formula & space group & case & functional & result \\
\hline
Zr$_{4}$RuPd & P4/mmm & - & DFT-r2SCAN & lattice parameter along the a axis 3.295 Å; c lattice constant 10.78 Å \\
ivsite (Na$_{3}$HS$_{2}$O$_{8}$) & - & point defect $\mathrm{N_{O}}$ (site 2 of 8), 1/32 substitution & DFT-HSE06 & lattice parameter along the a axis 8.728 Å; b lattice parameter 9.671 Å; c lattice constant 9.348 Å; average distance from the impurity site to its closest neighbour 1.047 Å; relative change in volume per atom 1.353 % \\
SrCa$_{2}$Zn$_{2}$ & P4/mbm & point defect $\mathrm{Cd_{Ca}}$, 25% Cd-doped & DFT-r2SCAN & lattice parameter along the a axis 8.081 Å; c lattice constant 4.576 Å; doped-site bond distance d$_{avg}$, averaged over the 11 nearest neighbours 3.314 Å; relative change in volume per atom -3.501 % \\
Pt$_{2}$AgCuAl$_{4}$ & Pmm2 & point defect $\mathrm{Ge_{Al}}$ (site 4 of 4), 1/16 substitution & DFT-r2SCAN & lattice parameter along the a axis 3.844 Å; b lattice parameter 3.900 Å; c lattice constant 7.929 Å; doped-site bond distance d$_{avg}$, averaged over the 12 nearest neighbours 2.788 Å; relative change in volume per atom 0.639 % \\
Hf$_{2}$CS & R3m & point defect $\mathrm{N_{S}}$, 6.25% N-doped & DFT-r2SCAN & lattice parameter along the a axis 3.354 Å; c lattice constant 18.11 Å; doped-site bond distance d$_{avg}$, averaged over the 6 nearest neighbours 2.521 Å; relative change in volume per atom -0.958 % \\
ordered In$_{0.75}$Ga$_{0.25}$Te$_{0.75}$Se$_{0.25}$ & Cm & - & DFT-r2SCAN & lattice parameter along the a axis 6.874 Å; b lattice parameter 12.08 Å; c lattice constant 6.943 Å; lattice angle β of the conventional cell 119.5 degrees \\
Zr2Pt2GaBi & I-42d & Zn substituting for Ga, 1 in 4 & DFT-r2SCAN & lattice parameter along the a axis 6.360 Å; c lattice constant 12.69 Å; doped-site bond distance d$_{avg}$, averaged over the 4 nearest neighbours 2.722 Å; relative change in volume per atom 0.203 % \\
KH2N & P21212 & - & DFT-r2SCAN & lattice parameter along the a axis 4.588 Å; b lattice parameter 5.407 Å; c lattice constant 4.114 Å \\
Ir2Rh & Immm & Fe substituting for Rh, 1 in 9 & DFT-r2SCAN & lattice parameter along the a axis 2.708 Å; b lattice parameter 3.824 Å; c lattice constant 8.098 Å; doped-site bond distance d$_{avg}$, averaged over the 12 nearest neighbours 2.685 Å; relative change in volume per atom -0.307 % \\
La2Zr2O7 & Fd-3m & Br substituting for O (next to 4 La), 1 in 28 & DFT-HSE06 & lattice parameter along the a axis 10.96 Å; doped-site bond distance d$_{avg}$, averaged over the 4 nearest neighbours 2.794 Å; relative change in volume per atom 5.064 % \\
ordered Ga$_{0.25}$Al$_{0.75}$P$_{0.75}$Sb$_{0.25}$ & P3m1 & point defect $\mathrm{Zn_{Ga}}$, 1/4 substitution & DFT-r2SCAN & lattice parameter along the a axis 3.949 Å; c lattice constant 13.25 Å; doped-site bond distance d$_{avg}$, averaged over the 4 nearest neighbours 2.390 Å; relative change in volume per atom -0.694 % \\
InSnGaF$_{6}$ & P3 & point defect $\mathrm{Pb_{In}}$, 25% Pb-doped & rVV10 & lattice parameter along the a axis 5.813 Å; doped-site bond distance d$_{avg}$, averaged over the 6 nearest neighbours 2.631 Å; relative change in volume per atom -2.881 % \\
chalcopyrite CuAlSe$_{2}$ & I$\bar{4}$2d & point defect $\mathrm{B_{Al}}$, 1/8 substitution & DFT-r2SCAN & lattice parameter along the a axis 5.551 Å; c lattice constant 10.90 Å; doped-site bond distance d$_{avg}$, averaged over the 4 nearest neighbours 2.120 Å; relative change in volume per atom -2.880 % \\
MgCoO3 & R-3 & - & DFT-r2SCAN & lattice parameter along the a axis 4.882 Å; c lattice constant 13.52 Å; crystallographic density D$_{x}$ 4.686 g/cc; mean NN distance 1.885 Å; minimum nearest-neighbour distance 1.855 Å \\
Cu3AsS4 & P-43m & O substituting for S, 1 in 16 & DFT-r2SCAN & lattice parameter along the a axis 5.221 Å; doped-site bond distance d$_{avg}$, averaged over the 4 nearest neighbours 2.164 Å; relative change in volume per atom -2.034 % \\
Bi$_{2}$O$_{2}$Se & I4/mmm & point defect $\mathrm{Ru_{Bi}}$, 1/18 substitution & DFT-r2SCAN & lattice parameter along the a axis 3.886 Å; c lattice constant 12.41 Å; relative change in volume per atom 0.658 % \\
CoPd$_{2}$Ni & R3m & - & DFT-PBEsol & lattice parameter along the a axis 2.644 Å; c lattice constant 50.49 Å; crystallographic density D$_{x}$ 10.77 g/cc; mean NN distance 2.543 Å; minimum nearest-neighbour distance 2.410 Å \\
ordered Ge$_{0.8}$Si$_{0.2}$ & Cm & point defect $\mathrm{B_{Si}}$ (site 2 of 2), 1/6 substitution & DFT-r2SCAN & lattice parameter along the a axis 13.07 Å; b lattice parameter 3.928 Å; c lattice constant 9.639 Å; doped-site bond distance d$_{avg}$, averaged over the 4 nearest neighbours 2.133 Å; relative change in volume per atom -2.816 % \\
V$_{5}$As$_{3}$ & C2/c & point defect $\mathrm{Si_{As}}$ (next to 2 As and 8 V), 1/12 substitution & DFT-r2SCAN & lattice parameter along the a axis 10.60 Å; b lattice parameter 9.430 Å; c lattice constant 4.837 Å; doped-site bond distance d$_{avg}$, averaged over the 10 nearest neighbours 2.503 Å; relative change in volume per atom -0.803 % \\
WMo2S6 & - & Sc substituting for W in a sheet, 1 in 4 & DFT-r2SCAN & lattice parameter along the a axis 5.586 Å; thickness d from the bottommost to the topmost atom 3.097 Å; doped-site bond distance d$_{avg}$, averaged over the 6 nearest neighbours 2.529 Å; per-atom area change ΔA/A$_{0}$ 2.611 % \\
MgO$_{8}$Cl$_{2}$ & P2$_{1}$/c & point defect $\mathrm{S_{O}}$ (site 4 of 4), 1/32 substitution & DFT-r2SCAN & lattice parameter along the a axis 4.959 Å; b lattice parameter 8.365 Å; c lattice constant 7.981 Å; average distance from the impurity site to its closest neighbour 1.965 Å; relative change in volume per atom 4.096 % \\
AlB2-type HfB$_{2}$ & - & point defect $\mathrm{Nb_{Hf}}$, 1/8 substitution & DFT-r2SCAN & lattice parameter along the a axis 3.131 Å; c lattice constant 3.459 Å; doped-site bond distance d$_{avg}$, averaged over the 12 nearest neighbours 2.495 Å; relative change in volume per atom -0.925 % \\
ordered AlAs$_{0.8}$Sb$_{0.2}$ & Cm & point defect $\mathrm{Si_{As}}$ (site 2 of 4), 1/20 substitution & DFT-r2SCAN & lattice parameter along the a axis 13.59 Å; b lattice parameter 4.059 Å; c lattice constant 10.02 Å; doped-site bond distance d$_{avg}$, averaged over the 4 nearest neighbours 2.424 Å; relative change in volume per atom 0.064 % \\
ScSb5Se6Te3 & Cm & - & HSE06+D3 & lattice parameter along the a axis 19.93 Å; b lattice parameter 4.052 Å; c lattice constant 13.67 Å; crystallographic density D$_{x}$ 5.908 g/cc; mean NN distance 2.815 Å; lattice angle β of the conventional cell 129.7 degrees \\
Ga4PAs3 & Cm & - & DFT-r2SCAN & lattice parameter along the a axis 26.02 Å; b lattice parameter 3.969 Å; c lattice constant 6.872 Å \\
Na$_{2}$Ca$_{2}$C$_{3}$O$_{9}$ & Amm2 & point defect $\mathrm{B_{C}}$ (site 1 of 2), 1/6 substitution & DFT-HSE06 & lattice parameter along the a axis 4.936 Å; b lattice parameter 11.02 Å; c lattice constant 7.278 Å; doped-site bond distance d$_{avg}$, averaged over the 3 nearest neighbours 1.356 Å; relative change in volume per atom 1.288 % \\
Sr$_{3}$BiS$_{4}$ & I4/mmm & - & DFT-r2SCAN & lattice parameter along the a axis 6.066 Å; c lattice constant 11.87 Å \\
ordered Mg$_{0.4}$Cd$_{0.6}$S & Imm2 & - & DFT-r2SCAN & lattice parameter along the a axis 4.095 Å; b lattice parameter 20.48 Å; c lattice constant 5.785 Å \\
HfTi2NbN4 & Cmmm & S substituting for N (next to 2 Hf, 2 Nb and 2 Ti), 1 in 16 & DFT-r2SCAN & lattice parameter along the a axis 6.275 Å; b lattice parameter 8.792 Å; c lattice constant 3.137 Å; doped-site bond distance d$_{avg}$, averaged over the 6 nearest neighbours 2.432 Å; relative change in volume per atom 3.854 % \\
Ca2CuO3 & Immm & Y substituting for Ca, 1 in 10 & DFT-r2SCAN & lattice parameter along the a axis 3.235 Å; b lattice parameter 3.789 Å; c lattice constant 12.18 Å; doped-site bond distance d$_{avg}$, averaged over the 7 nearest neighbours 2.372 Å; relative change in volume per atom 0.389 % \\
Mg$_{4}$LaCu & P$\bar{6}$2m & point defect $\mathrm{Ca_{Mg}}$ (next to 2 Cu, 2 La and 8 Mg), 1/24 substitution & DFT-r2SCAN & lattice parameter along the a axis 10.44 Å; c lattice constant 4.531 Å; doped-site bond distance d$_{avg}$, averaged over the 12 nearest neighbours 3.247 Å; relative change in volume per atom 1.577 % \\
1T-TiSe$_{2}$ & - & point defect $\mathrm{Lu_{Ti}}$, 5.56% Lu-doped & r²SCAN+D3(BJ) & lattice parameter along the a axis 3.560 Å; c lattice constant 6.019 Å; doped-site bond distance d$_{avg}$, averaged over the 6 nearest neighbours 2.700 Å; relative change in volume per atom 1.119 % \\